* hexagonal La2O3 (space group P-3m1), Sb_La defect, charge -1, spin 1/2, about Cs symmetry, nucleus: Sb with 3 O at 2.04 to 2.17 Å, part of the defect and with the most spin: DFT-HSE06 (remark: this charge is never the stable one) CQ(¹²¹Sb) 581 MHz, electric field gradient asymmetry parameter 0.27, integrated spin magnetization in the atom's Voronoi volume 0.471 electrons, s-orbital spin population in the atom's PAW sphere 0.013 electrons, PAW-sphere p spin population of the atom 0.263 electrons, d-orbital spin population in the atom's PAW sphere 0.012 electrons
* rutile GeO2 (space group P4_2/mnm), nearest-neighbor V_Ge–Sb_Ge pair, charge -2, spin 1/2, about C1 symmetry, nucleus: Sb with 6 O at 1.86 to 2.04 Å, part of the defect, 4.44 Å from the atom with the most spin: r²SCAN on HSE06 geometries (remark: the sign means little, as η is near 1) CQ(¹²¹Sb) -147 MHz
* rutile SnO2, nearest-neighbor Zn_Sn–Sb_Sn pair, charge +1, spin 1, about C1 symmetry, nucleus: Sb with 6 O at 1.94 to 2.03 Å, part of the defect, 4.97 Å from the atom with the most spin: DFT-HSE06 CQ(¹²¹Sb) -91.0 MHz, electric field gradient asymmetry parameter 0.80, integrated spin magnetization in the atom's Voronoi volume 0.000 electrons